compound & space group & method & computed band gap [eV] \\
\hline
Ag2ZnSnTe2Se2 & C2 & hybrid DFT (HSE06) & 0.55 \\
PbZn15Ge16O48 & R3 & r2SCANh & 2.44 \\
Y3CoO6 & Cmc2_1 & hybrid DFT (HSE06) & 3.32 \\
Ca2H3Br & P-3m1 & hybrid DFT (HSE06) & 2.54 \\
Mg3ZnS4 & Pmn2_1 & hybrid DFT (HSE06) & 4.31 \\
UC5O6N2H2 & C2/c & hybrid DFT (HSE06) & 3.61 \\
LiCaSnN & I4mm & hybrid DFT (HSE06) & 0.00 \\
CaGa2O(BO3)2 & R32 & hybrid DFT (HSE06) & 5.76 \\